Computed values

trigonal Hf2S3Se3Zr (space group P31m)
functional: optB86b-vdW
remark: doubtful: it includes the strain energy of another functional's geometry
E_form: -1.55 eV/atom

tetragonal Fe-Co-Ni compound Fe4Co4Ni5 (space group I4/m)
functional: PBEsol
E_form: -0.02 eV/atom

monoclinic Fe2Pd4SSe3 (space group Cm)
functional: HSE06
remark: doubtful: it includes the strain energy of another functional's geometry
E_form: -0.08 eV/atom

orthorhombic Al4InP2Sb3 (space group Imm2)
functional: LDA
remark: doubtful: it includes the strain energy of another functional's geometry
E_form: -0.24 eV/atom

monoclinic GeS4Si (space group P21)
functional: HSE06+D3(BJ)
remark: doubtful: it includes the strain energy of another functional's geometry
E_form: -0.66 eV/atom

MgCd2ZnS4 (space group P-42m)
functional: HSE06
E_form: -0.98 eV/atom

V6MoWMn8 (space group Fmmm)
functional: r2SCAN
E_form: -0.04 eV/atom

tetragonal Cu4As (copper arsenide) (space group I4/m)
functional: PET-OMat-S (machine-learned potential)
E_form: 0.05 eV/atom

anatase-type NOTa
functional: vdW-DF2
remark: doubtful: it includes the strain energy of another functional's geometry
E_form: -2.10 eV/atom

trigonal La-Pd-Sn compound La2Pd6Sn (space group P-3m1)
functional: PBEsol
E_form: -0.75 eV/atom

La3CoGa3Sn2 (space group P-62m)
functional: GAM
remark: doubtful: it includes the strain energy of another functional's geometry
E_form: -0.39 eV/atom

tetragonal Fe6GaSi (iron gallium silicide) (space group P4/mmm)
functional: r2SCAN
remark: doubtful: it includes the strain energy of another functional's geometry
E_form: -0.09 eV/atom